Computed values

crystal, space group, theory, result
Ca2 Ge3 Mg1 Zn4, P-4m2, DFT (r2SCAN), ωp 3.55 eV; square root of the mean-square Fermi velocity 6.96 ×10⁵ m/s; ρ0λ product 29.6 ×10⁻¹⁶ Ω m²; minimum plasma frequency 1.49 eV; maximum plasma frequency 4.22 eV; ρλ product along the best axis 21.6 ×10⁻¹⁶ Ω m²
Ge1 Sc2 Zn3, Pmm2, DFT (r2SCAN), ωp 4.21 eV; square root of the mean-square Fermi velocity 4.48 ×10⁵ m/s; ρ0λ product 13.4 ×10⁻¹⁶ Ω m²; minimum plasma frequency 3.54 eV; maximum plasma frequency 5.01 eV; ρλ product along the best axis 9.78 ×10⁻¹⁶ Ω m²
Mg3Ni2Pd, P4/mmm, DFT (r2SCAN), ωp 5.98 eV; square root of the mean-square Fermi velocity 8.21 ×10⁵ m/s; ρ0λ product 11.8 ×10⁻¹⁶ Ω m²; minimum plasma frequency 5.93 eV; maximum plasma frequency 6.01 eV; ρλ product along the best axis 11.4 ×10⁻¹⁶ Ω m²
Nb2 Sb1 Ta1, P42/mmc, DFT (r2SCAN), ωp 2.42 eV; square root of the mean-square Fermi velocity 3.65 ×10⁵ m/s; ρ0λ product 32.0 ×10⁻¹⁶ Ω m²; minimum plasma frequency 2.39 eV; maximum plasma frequency 2.44 eV; ρλ product along the best axis 31.4 ×10⁻¹⁶ Ω m²
B3 Sn1 Ta4, P63/mmc, DFT (r2SCAN), ωp 3.89 eV; square root of the mean-square Fermi velocity 6.13 ×10⁵ m/s; ρ0λ product 23.0 ×10⁻¹⁶ Ω m²; minimum plasma frequency 3.26 eV; maximum plasma frequency 4.17 eV; ρλ product along the best axis 20.3 ×10⁻¹⁶ Ω m²
Al6 Au1 Si4 Sr2, R-3m, DFT (r2SCAN), ωp 2.35 eV; square root of the mean-square Fermi velocity 6.13 ×10⁵ m/s; ρ0λ product 57.3 ×10⁻¹⁶ Ω m²; minimum plasma frequency 1.68 eV; maximum plasma frequency 2.63 eV; ρλ product along the best axis 46.7 ×10⁻¹⁶ Ω m²
As2 La2 Ni1, P63/mmc, DFT (r2SCAN), ωp 1.33 eV; square root of the mean-square Fermi velocity 2.94 ×10⁵ m/s; ρ0λ product 84.9 ×10⁻¹⁶ Ω m²; minimum plasma frequency 1.06 eV; maximum plasma frequency 1.45 eV; ρλ product along the best axis 73.3 ×10⁻¹⁶ Ω m²
Cu1 Si3 Y2, P6/mmm, DFT (r2SCAN), ωp 3.37 eV; square root of the mean-square Fermi velocity 5.14 ×10⁵ m/s; ρ0λ product 23.1 ×10⁻¹⁶ Ω m²; minimum plasma frequency 2.89 eV; maximum plasma frequency 3.59 eV; ρλ product along the best axis 20.6 ×10⁻¹⁶ Ω m²
Sr2RuAgN, P4/mmm, DFT (r2SCAN), ωp 4.40 eV; square root of the mean-square Fermi velocity 6.69 ×10⁵ m/s; ρ0λ product 17.6 ×10⁻¹⁶ Ω m²; minimum plasma frequency 2.35 eV; maximum plasma frequency 6.86 eV; ρλ product along the best axis 7.50 ×10⁻¹⁶ Ω m²
La2Cu3Au, Fmmm, DFT (r2SCAN), ωp 4.52 eV; square root of the mean-square Fermi velocity 5.38 ×10⁵ m/s; ρ0λ product 13.7 ×10⁻¹⁶ Ω m²; minimum plasma frequency 3.80 eV; maximum plasma frequency 4.97 eV; ρλ product along the best axis 11.7 ×10⁻¹⁶ Ω m²
Al1 Ge1 Pt5, P4/mmm, DFT (r2SCAN), ωp 4.30 eV; square root of the mean-square Fermi velocity 5.05 ×10⁵ m/s; ρ0λ product 15.4 ×10⁻¹⁶ Ω m²; minimum plasma frequency 4.13 eV; maximum plasma frequency 4.38 eV; ρλ product along the best axis 14.7 ×10⁻¹⁶ Ω m²
Sc3 Y5, P4mm, DFT (r2SCAN), ωp 2.26 eV; square root of the mean-square Fermi velocity 2.61 ×10⁵ m/s; ρ0λ product 26.8 ×10⁻¹⁶ Ω m²; minimum plasma frequency 0.76 eV; maximum plasma frequency 2.72 eV; ρλ product along the best axis 18.7 ×10⁻¹⁶ Ω m²
Au1 Ba1 Mg2, Cmcm, DFT (r2SCAN), ωp 3.30 eV; square root of the mean-square Fermi velocity 4.41 ×10⁵ m/s; ρ0λ product 22.5 ×10⁻¹⁶ Ω m²; minimum plasma frequency 2.51 eV; maximum plasma frequency 4.06 eV; ρλ product along the best axis 15.3 ×10⁻¹⁶ Ω m²
Al2 Mg1 Sc4 Zn1, R-3m, DFT (r2SCAN), ωp 2.98 eV; square root of the mean-square Fermi velocity 3.31 ×10⁵ m/s; ρ0λ product 20.0 ×10⁻¹⁶ Ω m²; minimum plasma frequency 2.89 eV; maximum plasma frequency 3.14 eV; ρλ product along the best axis 19.2 ×10⁻¹⁶ Ω m²
Cr4Mn2Zn3C3, C2/c, DFT (r2SCAN), ωp 1.86 eV; square root of the mean-square Fermi velocity 1.86 ×10⁵ m/s; ρ0λ product 31.7 ×10⁻¹⁶ Ω m²; minimum plasma frequency 0.92 eV; maximum plasma frequency 2.21 eV; ρλ product along the best axis 23.5 ×10⁻¹⁶ Ω m²
Au2 Mg1 Nb1, P4/mmm, DFT (r2SCAN), ωp 6.72 eV; square root of the mean-square Fermi velocity 6.66 ×10⁵ m/s; ρ0λ product 7.99 ×10⁻¹⁶ Ω m²; minimum plasma frequency 5.08 eV; maximum plasma frequency 7.40 eV; ρλ product along the best axis 6.79 ×10⁻¹⁶ Ω m²
ordered Mg0.5Zn0.5, Pm-3m, DFT (r2SCAN), ωp 9.15 eV; square root of the mean-square Fermi velocity 13.9 ×10⁵ m/s; ρ0λ product 8.32 ×10⁻¹⁶ Ω m²
Ca2Pd3AlSi4, P-4m2, DFT (r2SCAN), ωp 5.10 eV; square root of the mean-square Fermi velocity 7.09 ×10⁵ m/s; ρ0λ product 13.9 ×10⁻¹⁶ Ω m²; minimum plasma frequency 3.82 eV; maximum plasma frequency 5.63 eV; ρλ product along the best axis 11.7 ×10⁻¹⁶ Ω m²
Ga1 Mn2 Zr3, P4/mmm, DFT (r2SCAN), ωp 2.48 eV; square root of the mean-square Fermi velocity 2.69 ×10⁵ m/s; ρ0λ product 24.3 ×10⁻¹⁶ Ω m²; minimum plasma frequency 1.82 eV; maximum plasma frequency 2.74 eV; ρλ product along the best axis 20.1 ×10⁻¹⁶ Ω m²
Fe9 Hf1 Ti2, R-3m, DFT (r2SCAN), ωp 3.18 eV; square root of the mean-square Fermi velocity 3.73 ×10⁵ m/s; ρ0λ product 19.1 ×10⁻¹⁶ Ω m²; minimum plasma frequency 2.77 eV; maximum plasma frequency 3.36 eV; ρλ product along the best axis 17.1 ×10⁻¹⁶ Ω m²
Ag2 In9 Y3, Immm, DFT (r2SCAN), ωp 3.72 eV; square root of the mean-square Fermi velocity 5.63 ×10⁵ m/s; ρ0λ product 21.8 ×10⁻¹⁶ Ω m²; minimum plasma frequency 2.94 eV; maximum plasma frequency 4.14 eV; ρλ product along the best axis 17.4 ×10⁻¹⁶ Ω m²
Ga1 Ge3 La4, Pmm2, DFT (r2SCAN), ωp 2.31 eV; square root of the mean-square Fermi velocity 3.54 ×10⁵ m/s; ρ0λ product 34.9 ×10⁻¹⁶ Ω m²; minimum plasma frequency 0.87 eV; maximum plasma frequency 3.56 eV; ρλ product along the best axis 15.0 ×10⁻¹⁶ Ω m²
Pt2 Ru1 V2, C2/m, DFT (r2SCAN), ωp 3.07 eV; square root of the mean-square Fermi velocity 2.68 ×10⁵ m/s; ρ0λ product 16.0 ×10⁻¹⁶ Ω m²; minimum plasma frequency 2.35 eV; maximum plasma frequency 3.43 eV; ρλ product along the best axis 12.6 ×10⁻¹⁶ Ω m²
LiNdGe2, Pnma, DFT (r2SCAN), ωp 2.56 eV; square root of the mean-square Fermi velocity 4.27 ×10⁵ m/s; ρ0λ product 34.1 ×10⁻¹⁶ Ω m²; minimum plasma frequency 1.93 eV; maximum plasma frequency 3.40 eV; ρλ product along the best axis 21.5 ×10⁻¹⁶ Ω m²